DFT results

At the PBEsol level, a neutral vacancy on the iodine sublattice (site 2 of 2) in I6RbScTl2 (space group R3) (30 atoms per supercell, pure elements as reference) shows a defect formation enthalpy ΔH_f of 2.6 eV.

According to r²SCAN, a neutral Si-on-Ti antisite in TiFeSi (space group P-62m) (27-atom cell, from the pure elements) (remark: doubtful) has a defect formation enthalpy ΔH_f of 2.5 eV.

According to SevenNet-l3i5 (machine-learned potential), a neutral yttrium self-interstitial in MgS3Y2 (space group P-3m1) (24 atoms per supercell, pure elements as reference) has a defect formation enthalpy ΔH_f of 3.9 eV.

At the rVV10 level, a neutral Se vacancy (site 1 of 5) in Sn3Ge2Se10 (space group P-3m1) (45-atom cell, from the pure elements) shows a defect formation enthalpy ΔH_f of 1.1 eV.

According to r²SCAN, a neutral vacancy on the oxygen sublattice (site 3 of 4) in La4O7Rh (space group C2/m) (36 atoms per supercell, pure elements as reference) has a defect formation enthalpy ΔH_f of 3.1 eV.

At the PBEsol level, a neutral vacancy on the niobium sublattice in CrMnNb2 (space group P4/mmm) (32 atoms per supercell, pure elements as reference) shows a defect formation enthalpy ΔH_f of 4.7 eV.

At the LDA level, neutral interstitial copper in MgO8Pt3 (space group R-3m) (48 atoms per supercell, pure elements as reference) (remark: doubtful: it includes the strain energy of another functional's geometry) shows a defect formation enthalpy ΔH_f of -1.5 eV.

At the PET-MAD-S 1.6 (machine-learned potential) level, a neutral vacancy on the tin sublattice in Ge5Sn (space group P-3m1) (in the germanium-rich limit, using a cell of 36 atoms) shows a defect formation enthalpy ΔH_f of 0.1 eV.

At the optB86b-vdW level, a neutral molybdenum-on-selenium antisite (next to 2 Mo and 1 Pt) in a sheet of MoPtSe6V (27 atoms per supercell, pure elements as reference) (remark: doubtful: it includes the strain energy of another functional's geometry) shows a defect formation enthalpy ΔH_f of 3.6 eV.

According to LDA, a neutral vacancy on the germanium sublattice in BaGePd2 (space group P6_3/mmc) (32 atoms per supercell, pure elements as reference) (remark: doubtful: it includes the strain energy of another functional's geometry) has a defect formation enthalpy ΔH_f of 2.8 eV.

At the r²SCAN+SOC level, a neutral vacancy on the selenium sublattice (4-fold site) in a sheet of hafnium triselenide (in the hafnium-rich limit, using a cell of 32 atoms) (remark: doubtful: it includes the strain energy of another functional's geometry) shows a defect formation enthalpy ΔH_f of 1.3 eV.

According to MACE-MPA-0 (machine-learned potential), a neutral vacancy on the zinc sublattice (site 5 of 7) in ordered Mg0.125Zn0.875O (space group Cm) (32 atoms per supercell, pure elements as reference) has a defect formation enthalpy ΔH_f of 4.6 eV.

According to r²SCAN+rVV10, a neutral sulfur-on-selenium antisite (site 2 of 3) in ordered W0.5Mo0.5S0.5Se1.5 (space group Pmm2) (48 atoms per supercell, pure elements as reference) has a defect formation enthalpy ΔH_f of -0.5 eV.

According to r²SCAN, neutral interstitial nitrogen in ordered W0.875Mo0.125 (space group R-3m) (in the tungsten-rich limit, using a cell of 32 atoms) has a defect formation enthalpy ΔH_f of 1.3 eV.

At the PBEsol level, a neutral rhodium-on-scandium antisite (8-fold site) in CuRh4Sc3 (space group R-3m) (32 atoms per supercell, pure elements as reference) shows a defect formation enthalpy ΔH_f of 3.2 eV.

At the SevenNet-0 (machine-learned potential) level, a neutral vacancy on the tellurium sublattice (4-fold site) in CuScSrTe3 (space group P2_1/m) (24 atoms per supercell, pure elements as reference) shows a defect formation enthalpy ΔH_f of 2.1 eV.